DFT results

[r2SCAN] LiLaPd2 [Pmmn], (121) surface: work function = 3.35 eV